First-principles data

Formula & Space group & System & Functional & Remark & Theoretical smallest direct gap [eV] & experiment \\
\hline
B$_3$As$_2$Sb & P3m1, No. 156 & - & GW (G₀W₀@PBE) & - & 2.258 & - \\
ordered W$_{0.5}$Mo$_{0.5}$S$_{1.5}$Se$_{0.5}$ & P3m1, No. 156 & P = 3 GPa & PBE0@PBE & - & 3.038 & - \\
cesium sodium aluminum fluoride (Cs$_2$NaAlF$_6$) & Fm$\bar{3}$m, No. 225 & - & PBE0@PBE & - & 10.12 & - \\
ordered Hf$_{0.5}$Zr$_{0.5}$O$_2$ & Pmmn, No. 59 & (001) in-plane biaxial strain of -3% & HSE06@PBE & - & 6.457 & - \\
β-silicon nitride & - & initial structure: P63/m & DFT (PBE) & - & 4.444 & Si3N4 (γ, spinel, Fd-3m): band gap 5.05 eV \\
pyrite-type zinc diselenide & - & - & DFT (PBEsol) & - & 0.835 & - \\
Mg$_2$TiGeO$_6$ & R3, No. 146 & (0001) in-plane biaxial strain of +1.2% & RPBE & - & 3.028 & - \\
Ge2SiN4 & Cc & - & PBE0@PBE & - & 4.979 & - \\
MoTeBr & F$\bar{4}$3m, No. 216 & - & HSE06@PBE & - & 1.223 & - \\
Zn4GeSiO8 & P3m1 & - & HSE06@PBE & - & 3.826 & - \\
lanthanum lutetium aluminum oxide (LaLuAl$_2$O$_6$) & I$\bar{4}$2m, No. 121 & under uniaxial strain of +3.6% in the [001] direction, other dimensions fixed & r2SCAN meta-GGA & - & 4.117 & - \\
lithium silver fluoride (Li$_2$AgF$_3$) & P6$_3$/mcm, No. 193 & - & HSE06@PBE & - & 3.486 & - \\
Sn$_2$BiSb$_3$Te$_8$ & Cm, No. 8 & (100) in-plane biaxial strain of +1.5% & HSE06@PBE & doubtful: the step to a band edge, which was taken from another method's bands, may not hold here & 0.229 & - \\
lanthanum yttrium aluminum oxide (LaYAl$_2$O$_6$) & Imm2, No. 44 & - & GW (G₀W₀@PBE) & - & 5.995 & - \\
ordered Mg$_{0.5}$Cd$_{0.5}$Cl$_2$ & - & ultrathin sheet & DFT (PBEsol) & - & 4.247 & - \\
alpha-lithium oxide & - & +3.6% biaxial strain in (110), no Poisson relaxation & HSE06+D3(BJ) & - & 6.488 & - \\